First-principles data

PET-MAD-S 1.6 (machine-learned potential) predicts that monoclinic Ge₂BiSbTe₅ (Cm) (remark: doubtful: the cell and its end members may not have kept one structure) has a formation energy referenced to the Cm phases of Ge₂Bi₂Te₅ and Ge₂Sb₂Te₅ of 0.523 meV atom⁻¹.